{"formula": "zincblende zinc selenide", "case": "Cl_Se–In_Zn, Cs-symmetric defect, net charge 0", "xc": "r²SCAN", "remark": "the structure may be metastable in r2SCAN", "mean bond length d_Cl–Zn from the defect Cl to its 2 nearest Zn atoms (64-atom host supercell, 1×1×1 k-mesh) [Å]": 2.365, "net spin magnetic moment [Bohr magnetons]": 0}